Task: estimate the LDA+SOC result for Zr4VWN6 in C2/m (remark: not the ground state).
Answer: net magnetization 0.10 μ_B/atom